DFT results

We ran r2SCAN on Al_Sn in orthorhombic Cd2SnO4 (sublattice concentration 1/4) and found that its energy of substitution is -1.03 eV. We ran HSE06 on Li_Pd (site 5 of 7) in Pd13Ag3 in Amm2 (sublattice concentration 1/26) and found that its D(E) averaged from about 0.4 eV below to about 0.4 eV above E_F is 0.901 states/eV per atom. We ran r2SCAN on SrCaSiO4 in P21/m and found that its lattice parameter along the a axis is 5.452 Å, its length of lattice vector b is 5.614 Å and its c-axis lattice parameter is 6.727 Å. When Se_P (site 2 of 5) in ordered In0.2Al0.8P in Cm (dopant: Se, 6.67%) is calculated with PBEsol+D3, the calculated largest spacing between adjacent energy levels near the Fermi level is 1.463 eV and the calculated E_gap (HOMO-LUMO) is 0.000 eV.